OH-covered SiO2 (101) surface (α-cristobalite model) with 4.9 (Si-O)3Si-OH groups per nm², etch step (*CH2)(*O)2SiF + HF(g) + NH3(g) → (*O)2SiF2 + *CH3 + NH3(g) (HF breaking the Si-C back bond, with NH3 as the proton's relay; CH2 in place of one of the site's O neighbours), simulation cell with a 1.63 nm² cross-section parallel to the surface; transition-state theory on RPBE//r²SCAN+rVV10 (remark: r2SCAN+rVV10 missed its lab check on barriers); log10 of the rate constant of crossing the barrier in s⁻¹ (from the adsorbed state, 25 °C): -30.9; log10 of the rate constant of crossing the barrier in s⁻¹ (from the adsorbed state, 250 °C): -12.4; log10 of the rate constant of crossing the barrier in s⁻¹ (from the adsorbed state, 600 °C): -2.6
otherwise clean Ge(001)-2×1, reaction I* + H* → HI(g) (recombinative desorption) at the two atoms of one dimer (Ge-I and Sn-H), 2.56 nm² cell; transition-state theory on r²SCAN+rVV10 (remark: this method missed its lab check on barriers; the products lie above the transition state); log10 of the rate constant of crossing the barrier in s⁻¹ (300 °C): 1.0; log10 of the rate constant of crossing the barrier in s⁻¹ (400 °C): 2.8; log10 of the rate constant of crossing the barrier in s⁻¹ (500 °C): 4.2
otherwise adsorbate-free GaAs(110) surface, reaction H* + H* → H2(g) (recombinative desorption) at two bonded surface atoms (Ga-H and P-H), cell cross-section 1.35 nm² parallel to the surface; transition-state theory on ωB97M-V//r²SCAN+rVV10 (remark: r2SCAN+rVV10 missed its lab check on barriers; a higher saddle may lie on the way); log10 of the rate constant of crossing the barrier in s⁻¹ (400 °C): -0.9; log10 of the rate constant of crossing the barrier in s⁻¹ (550 °C): 1.7; log10 of the rate constant of crossing the barrier in s⁻¹ (700 °C): 3.5
fluorinated wurtzite ZnO (10-10) surface with an F coverage of 11.9 nm⁻², ligand transfer F* + SiI(CH3)3 → I* + SiF(CH3)3, which hands I to a top Zn atom (originally bonded to 4 F and 1 O), simulation cell with a 1.34 nm² cross-section parallel to the surface; transition-state theory on HSE06-D3(BJ)//r²SCAN+rVV10 (remark: r2SCAN+rVV10 missed its lab check on barriers; a higher saddle may lie on the way; the surface is metastable, as it has a lower form); log10 of the rate constant of crossing the barrier in s⁻¹ (from the adsorbed state, 150 °C): 8.4; log10 of the rate constant of crossing the barrier in s⁻¹ (from the adsorbed state, 250 °C): 9.3; log10 of the rate constant of crossing the barrier in s⁻¹ (from the adsorbed state, 350 °C): 9.8
dimerized Ge(100)-(2×1) with one terminal Ge-H bond per dimer atom, etch step (*Ge)2Ge(OH)2 + H2O(g) + H2O(g) → (*Ge)Ge(OH)3 + *GeH + H2O(g) (H2O breaking the Ge-Ge back bond, with a second H2O as the proton's relay; once the site has reacted with 1 H2O), computational cell spanning 1.28 nm² in the surface plane; transition-state theory on HSE06-D3(BJ)//r²SCAN+rVV10 (remark: r2SCAN+rVV10 missed its lab check on barriers); log10 of the rate constant of crossing the barrier in s⁻¹ (from the adsorbed state, 25 °C): -26.8; log10 of the rate constant of crossing the barrier in s⁻¹ (from the adsorbed state, 250 °C): -10.2; log10 of the rate constant of crossing the barrier in s⁻¹ (from the adsorbed state, 600 °C): -1.4
otherwise clean Si(001)-(2×1) surface, reaction F* + H* → HF(g) (recombinative desorption) at facing atoms of two dimer rows (Si-F and Ge-H), cell cross-section 2.36 nm² parallel to the surface; transition-state theory on rev-vdW-DF2//r²SCAN+rVV10 (remark: r2SCAN+rVV10 missed its lab check on barriers; a bare dimer is flat rather than buckled in some state; a spin crossing wasn't calculated; a state with two lone dangling bonds may have a lower, spin-polarized form); log10 of the rate constant of crossing the barrier in s⁻¹ (400 °C): -5.7; log10 of the rate constant of crossing the barrier in s⁻¹ (600 °C): -1.3; log10 of the rate constant of crossing the barrier in s⁻¹ (800 °C): 1.5; log10 of the rate constant of crossing the barrier in s⁻¹ (1000 °C): 3.4
bare β-Ga2O3(010) surface, reaction NH3 → NH2* + H* (dissociative adsorption), cell cross-section 1.37 nm² parallel to the surface; transition-state theory on r²SCAN+rVV10 (remark: this method missed its lab check on barriers); log10 of the rate constant of crossing the barrier in s⁻¹ (from the adsorbed state, 100 °C): 3.3; log10 of the rate constant of crossing the barrier in s⁻¹ (from the adsorbed state, 200 °C): 5.2; log10 of the rate constant of crossing the barrier in s⁻¹ (from the adsorbed state, 300 °C): 6.5; log10 of the rate constant of crossing the barrier in s⁻¹ (from the adsorbed state, 400 °C): 7.4
hydroxylated TiO2 (anatase) (001), 4.7 terminal OH/nm^2, reaction OH* + EtOH → OEt* + H2O (surface group's replacement), cell cross-section 1.28 nm² parallel to the surface; transition-state theory on rev-vdW-DF2//r²SCAN+rVV10 (remark: not checked against measurements; the products lie above the transition state); log10 of the rate constant of crossing the barrier in s⁻¹ (from the adsorbed state, 300 °C): 8.9; log10 of the rate constant of crossing the barrier in s⁻¹ (from the adsorbed state, 400 °C): 9.5
otherwise adsorbate-free GaAs(110) surface, reaction CH3* + H* → CH4(g) (recombinative desorption) at two bonded surface atoms (In-CH3 and As-H), cell cross-section 1.35 nm² parallel to the surface; transition-state theory on ωB97M-V//r²SCAN+rVV10 (remark: r2SCAN+rVV10 missed its lab check on barriers; a higher saddle may lie on the way); log10 of the rate constant of crossing the barrier in s⁻¹ (400 °C): -0.6; log10 of the rate constant of crossing the barrier in s⁻¹ (550 °C): 1.9; log10 of the rate constant of crossing the barrier in s⁻¹ (700 °C): 3.6
β-Si3N4(0001) with 6.0 F and 6.0 NH per nm², etch step (*N)SiF3 + HF(g) + H2O(g) → *NH + H2O(g) + SiF4(g) (HF breaking the last Si-N back bond, with H2O as the proton's relay; once the site has reacted with 2 HF), 1.50 nm² cell; transition-state theory on RPBE//r²SCAN+rVV10 (remark: r2SCAN+rVV10 missed its lab check on barriers); log10 of the rate constant of crossing the barrier in s⁻¹ (from the adsorbed state, 25 °C): -12.2; log10 of the rate constant of crossing the barrier in s⁻¹ (from the adsorbed state, 250 °C): -2.5
2×1-reconstructed clean Ge(001), reaction GeH4(g) → GeH3* + H* (dissociative adsorption; GeH3 goes to the B atom and H to the Ge atom) at the two atoms of one dimer (bare Ge and bare B), cell cross-section 2.56 nm² parallel to the surface; transition-state theory on HSE06-D3(BJ)//r²SCAN+rVV10 (remark: r2SCAN+rVV10 missed its lab check on barriers; a barrierless path may exist; one fragment hasn't reached its own site; the saddle may be that of another motion); log10 of the rate constant of crossing the barrier in s⁻¹ (from the adsorbed state, 300 °C): 11.4; log10 of the rate constant of crossing the barrier in s⁻¹ (from the adsorbed state, 400 °C): 11.6; log10 of the rate constant of crossing the barrier in s⁻¹ (from the adsorbed state, 500 °C): 11.8
chlorinated α-Al2O3(0001) with surface densities of 5.1 nm⁻² terminal Cl and 5.1 nm⁻² bridging OH, reaction O-H* + HfCl4 → O-HfCl3* + HCl (first ligand exchange), calculated in a cell of 1.37 square nanometers; transition-state theory on HSE06-D3(BJ)//r²SCAN+rVV10 (remark: r2SCAN+rVV10 missed its lab check on barriers); log10 of the rate constant of crossing the barrier in s⁻¹ (from the adsorbed state, 300 °C): -3.5; log10 of the rate constant of crossing the barrier in s⁻¹ (from the adsorbed state, 400 °C): -1.2